At the r²SCAN level, CrCo5Al4 (P4/mmm, #123) shows a CIELAB lightness L* of 75, a colour parameter a* of -1, a CIELAB yellow-blue coordinate b* of -1 and a C* (CIELAB color) of 1.

According to r²SCAN, ordered YAuGe0.5Si0.5 (P3m1, #156) has a CIELAB lightness L* of 82, a colour parameter a* of -2, a CIELAB yellow-blue coordinate b* of 10 and a C* (CIELAB color) of 10.

At the r²SCAN level, RhIr2Pt (Pmm2, #25) shows a CIELAB lightness L* of 91, a colour parameter a* of 1, a CIELAB yellow-blue coordinate b* of 1 and a C* (CIELAB color) of 1.

At the r²SCAN level, BaPd5In2 (Immm) shows a CIELAB lightness L* of 81, a colour parameter a* of 2, a CIELAB yellow-blue coordinate b* of 2 and a C* (CIELAB color) of 2.

At the r²SCAN level, V3B4 (Immm, #71) shows a CIELAB lightness L* of 78, a colour parameter a* of 0.00, a CIELAB yellow-blue coordinate b* of 5 and a C* (CIELAB color) of 5.

According to r²SCAN, Y2Pd9Sn (P4/mmm, #123) has a CIELAB lightness L* of 78, a colour parameter a* of 1, a CIELAB yellow-blue coordinate b* of -2 and a C* (CIELAB color) of 2.

At the r²SCAN level, CePt3 (Pm-3m) shows a CIELAB lightness L* of 80, a colour parameter a* of -4, a CIELAB yellow-blue coordinate b* of -3 and a C* (CIELAB color) of 5.

At the r²SCAN level, NiCu5Ge2 (Pbam, #55) shows a CIELAB lightness L* of 83, a colour parameter a* of 1, a CIELAB yellow-blue coordinate b* of 14 and a C* (CIELAB color) of 14.

According to r²SCAN, Mg4Ga2N (I41/amd, #141) has a CIELAB lightness L* of 80, a colour parameter a* of -2, a CIELAB yellow-blue coordinate b* of -3 and a C* (CIELAB color) of 3.

According to r²SCAN+rVV10, La4PtTe3 (Cmmm, #65) has a CIELAB lightness L* of 52, a colour parameter a* of 5, a CIELAB yellow-blue coordinate b* of -14 and a C* (CIELAB color) of 15.

At the r²SCAN level, Sc2CuAl3 (P63/mmc, #194) shows a CIELAB lightness L* of 79, a colour parameter a* of -2, a CIELAB yellow-blue coordinate b* of 4 and a C* (CIELAB color) of 5.

According to r²SCAN, Pd7In5 (C2/m, #12) has a CIELAB lightness L* of 79, a colour parameter a* of 2, a CIELAB yellow-blue coordinate b* of 10 and a C* (CIELAB color) of 10.

At the r²SCAN level, Hf2Zr3In (Pmc21, #26) shows a CIELAB lightness L* of 80, a colour parameter a* of 0.00, a CIELAB yellow-blue coordinate b* of 2 and a C* (CIELAB color) of 2.

At the r²SCAN level, Sc2Cu2Ga (Immm) shows a CIELAB lightness L* of 79, a colour parameter a* of 3, a CIELAB yellow-blue coordinate b* of 13 and a C* (CIELAB color) of 13.

At the r²SCAN level, ordered CaGa0.5Al3.5 (P4mm, #99) shows a CIELAB lightness L* of 82, a colour parameter a* of 1, a CIELAB yellow-blue coordinate b* of -3 and a C* (CIELAB color) of 3.

At the r²SCAN level, Ti4AlN2 (Cmcm) shows a CIELAB lightness L* of 77, a colour parameter a* of -1, a CIELAB yellow-blue coordinate b* of 1 and a C* (CIELAB color) of 1.

At the r²SCAN level, Sr2Cu4ZnGa3 (P-4m2, #115) shows a CIELAB lightness L* of 88, a colour parameter a* of -3, a CIELAB yellow-blue coordinate b* of 6 and a C* (CIELAB color) of 7.

According to r²SCAN+rVV10, In2Sn3Bi2 (Pnnm, #58) has a CIELAB lightness L* of 93, a colour parameter a* of 0.00, a CIELAB yellow-blue coordinate b* of 1 and a C* (CIELAB color) of 1.

At the r²SCAN level, Y4Rh7Sn6 (Im-3m, #229) shows a CIELAB lightness L* of 77, a colour parameter a* of 6, a CIELAB yellow-blue coordinate b* of 1 and a C* (CIELAB color) of 6.

At the r²SCAN level, SrP3 (C2/m, #12) shows a CIELAB lightness L* of 65, a colour parameter a* of -1, a CIELAB yellow-blue coordinate b* of -3 and a C* (CIELAB color) of 3.

According to r²SCAN, CeZnGa (P63/mmc) has a CIELAB lightness L* of 78, a colour parameter a* of -5, a CIELAB yellow-blue coordinate b* of 15 and a C* (CIELAB color) of 16.

At the r²SCAN level, Ag2Bi (Fd-3m, #227) shows a CIELAB lightness L* of 84, a colour parameter a* of -2, a CIELAB yellow-blue coordinate b* of 4 and a C* (CIELAB color) of 4.

At the r²SCAN level, La2IrAgGa (P21/m) shows a CIELAB lightness L* of 78, a colour parameter a* of -1, a CIELAB yellow-blue coordinate b* of 6 and a C* (CIELAB color) of 6.

According to r²SCAN, Pd6Zn2As (P42/mnm, #136) has a CIELAB lightness L* of 80, a colour parameter a* of 0.00, a CIELAB yellow-blue coordinate b* of 4 and a C* (CIELAB color) of 4.

At the r²SCAN+rVV10 level, SrYbCd2Bi4 (I4mm) shows a CIELAB lightness L* of 75, a colour parameter a* of 0.00, a CIELAB yellow-blue coordinate b* of -7 and a C* (CIELAB color) of 7.

According to r²SCAN, ScHf3N (Pmn21, #31) has a CIELAB lightness L* of 75, a colour parameter a* of 0.00, a CIELAB yellow-blue coordinate b* of -1 and a C* (CIELAB color) of 1.

At the r²SCAN level, ordered Hf0.5Ti0.5N (P4/mmm, #123) shows a CIELAB lightness L* of 92, a colour parameter a* of -5, a CIELAB yellow-blue coordinate b* of 33 and a C* (CIELAB color) of 33.

At the r²SCAN level, CeNiSnH (Pnma, #62) shows a CIELAB lightness L* of 74, a colour parameter a* of 0.00, a CIELAB yellow-blue coordinate b* of 5 and a C* (CIELAB color) of 5.

At the r²SCAN level, MgRhGa2 (P21/c) shows a CIELAB lightness L* of 77, a colour parameter a* of 1, a CIELAB yellow-blue coordinate b* of 1 and a C* (CIELAB color) of 2.

At the r²SCAN level, La3CuGa10 (Pmmm, #47) shows a CIELAB lightness L* of 80, a colour parameter a* of 1, a CIELAB yellow-blue coordinate b* of 0.00 and a C* (CIELAB color) of 1.

At the r²SCAN level, Nb2VRu3 (P4/mmm) shows a CIELAB lightness L* of 83, a colour parameter a* of 1, a CIELAB yellow-blue coordinate b* of -2 and a C* (CIELAB color) of 2.

According to r²SCAN, WRh5 (Cmmm, #65) has a CIELAB lightness L* of 88, a colour parameter a* of 0.00, a CIELAB yellow-blue coordinate b* of 1 and a C* (CIELAB color) of 1.